1. Cu₃PdLa₂Ge₄ [P-4m2, no. 115], neutral Ge vacancy (V_Ge) (site 2 of 3), relative to the pure elements, supercell of 30 atoms: r²SCAN+SOC (remark: doubtful: it includes the strain energy of another functional's geometry) formation energy E_f 1.08 eV
2. NiTa₂S₄ [P-3m1, no. 164]: r²SCAN+rVV10 (remark: doubtful) μ_orb of the most magnetic element 0.055 μB
3. wolframite NbInO₄, substitutional Ga impurity at the In site (Ga_In), 1 of 4 replaced: PET-OMat-S+D3(BJ) (machine-learned potential) substitution energy E_sub -0.14 eV
4. cooperite (PtS), substitutional Mo impurity at the Pt site (Mo_Pt), 1 of 16 replaced: r²SCAN+rVV10 (remark: doubtful: the cell's symmetry or starting geometry may have kept it from a lower structure) total magnetization of the cell 0.000 μB, highest spin magnetic moment among all atomic sites 0.000 μB
5. cassiterite (SnO₂), substitutional Pd impurity at the Sn site (Pd_Sn), 1 of 8 replaced: DFT (PBEsol) substitution energy E_sub 4.29 eV
6. vacancy-ordered double perovskite TiRb₂Br₆, neutral O interstitial (Oᵢ), supercell size: 36 atoms: HSE06 hybrid DFT calculated width of the largest electronic gap close to EF 2.526 eV, calculated E_LUMO − E_HOMO 2.526 eV
7. VInO₄ [Pnc2, no. 30], neutral vanadium vacancy (Vac_V), supercell size: 24 atoms: DD-PBE0 calculated width of the largest electronic gap close to EF 0.972 eV, calculated E_LUMO − E_HOMO 0.967 eV, total magnetization of the cell 5 μB, highest spin magnetic moment among all atomic sites 0.756 μB
8. IrRb₂ClBr₅ [I4mm, no. 107]: DFT (PBEsol) total magnetic moment per atom 0.11 μB per atom
9. VCsS₃, (100) surface slab, ~10 Å thick, indexed on the ordered crystal's axes, outermost S replaced by O: DFT (PBEsol) highest spin magnetic moment among all atomic sites 0.732 μB
10. Ti₃Te [Pm-3n, no. 223], neutral Te on the Ti site (Te_Ti), supercell size: 32 atoms: r²SCAN+SOC density of electronic states g(E) within roughly 0.4 eV on either side of the Fermi level 1.071 states/eV per atom
11. PdSr₂Ba₃ [Immm, no. 71], substitutional In impurity at the Pd site (In_Pd), 16.7% In substitution: DFT (PBEsol) density of electronic states g(E) within roughly 0.4 eV on either side of the Fermi level 1.161 states/eV per atom
12. Ti2PtCu [P4/mmm], neutral C interstitial, 32-atom cell, from the pure elements: PET-OMat-S (machine-learned potential) formation energy E_f -0.37 eV
13. Y₃LaTe₄ [Cmmm, no. 65], neutral La vacancy (V_La), supercell size: 32 atoms: r2SCAN meta-GGA density of electronic states g(E) within roughly 0.4 eV on either side of the Fermi level 0.549 states/eV per atom
14. MnCaAsH [P4/nmm, no. 129], (100) facet, 7.6 Å thick: DFT (PBEsol) slab thickness between the outermost nuclei 6.013 Å, minimum distance between any two atoms 2.178 Å
15. Cd₅MgS₆ [R3, no. 146]: RS-DDH calculated width of the largest electronic gap close to EF 2.869 eV, calculated E_LUMO − E_HOMO 2.869 eV
16. AgTeCl6 [Fm-3m]: DFT (PBEsol) ΔHf -0.52 eV per atom
17. Ga₂Co [Fddd, no. 70], substitutional Ni impurity at the Co site (Ni_Co), 1 of 12 replaced: HSE06 hybrid DFT (remark: doubtful: it includes the strain energy of another functional's geometry) substitution energy E_sub -1.02 eV
18. SnSSe [F-43m, no. 216], (001) facet, 10.6 Å thick: mTASK electron affinity 4.59 eV
19. PbSr₃NaB₃N₆ [R-3m, no. 166]: PET-OMAD-S (machine-learned potential) ΔHf -0.90 eV per atom
20. Ga₂InSc₃N₆ [Amm2, no. 38], neutral Ga vacancy (V_Ga) (site 2 of 2), relative to the pure elements, supercell of 24 atoms: TPSS (remark: doubtful: it includes the strain energy of another functional's geometry) formation energy E_f 4.80 eV
21. HfSHBr, substitutional Nb impurity at the Hf site (Nb_Hf) in a sheet, 1 of 9 replaced: HSE06 hybrid DFT calculated width of the largest electronic gap close to EF 1.212 eV, calculated E_LUMO − E_HOMO 1.188 eV, total magnetization of the cell 1 μB, highest spin magnetic moment among all atomic sites 0.718 μB
22. K3WS4 [I-43m], (001) surface, 11.4 Å film: WC (remark: doubtful: it includes the strain energy of another functional's geometry) specific surface energy 0.25 J/m^2
23. Ag₂TeS₂Se [Cmc2₁, no. 36], (010) facet, 4.2 Å thick: HSE06 hybrid DFT specific surface energy 0.07 J/m^2
24. FeMoV₂ [Fm-3m, no. 225], (110) facet, 4.1 Å thick: r2SCAN meta-GGA WF 4.47 eV
25. MgHf2C [R-3m]: r²SCAN+SOC (remark: doubtful: it includes the strain energy of another functional's geometry) ΔHf -0.58 eV per atom
26. Mg₄BaGe₂Si [P4/mmm, no. 123], neutral Si vacancy (V_Si), relative to the pure elements, supercell of 32 atoms: DFT (PBEsol) formation energy E_f 1.71 eV
27. Ni₃Co [R-3m, no. 166], (10-10) facet, 4.9 Å thick: r2SCAN meta-GGA density of electronic states g(E) within roughly 0.2 eV on either side of the Fermi level 1.032 states/eV per atom, degree of spin polarisation around EF -69.57 %, highest spin magnetic moment among all atomic sites 2.068 μB
28. FeB-type YCu [Pnma], neutral Cu vacancy, 32-atom cell, Cu-rich: PET-OMat-S (machine-learned potential) formation energy E_f 1.03 eV
29. Ti₄SiC₂ [Cmcm, no. 63]: HSEsol cell volume per atom 12.3 Å^3/atom
30. Pd₃Mo [R-3m, no. 166], (11-20) facet, 11.0 Å thick: mTASK calculated energy band gap 0.00 eV
31. RuCaP, (100) surface slab, ~12 Å thick, indexed on the ordered crystal's axes, outermost Ca replaced by Mg: HSE12 calculated energy band gap 0.00 eV
32. Ir₂ZrCa [P4/mmm, no. 123], (110) facet, 6.8 Å thick: HSE03 (remark: doubtful: it includes the strain energy of another functional's geometry) specific surface energy 1.66 J/m^2